First-principles data

CaF5Fe [C2/c, monoclinic] was studied in r2SCAN+U, where its largest site-resolved magnetic moment equals 4.05 Bohr magnetons, its saturation magnetization equals 0.00 T and its lowest energy among non-FM spin configurations, referenced to FM equals -37 meV per magnetic atom. AgHgO4V [Pc, monoclinic] was studied in r2SCAN meta-GGA, where its volumetric mass density equals 5.74 g/cm^3 and its crystal binding energy relative to isolated atoms equals 4.16 eV/atom.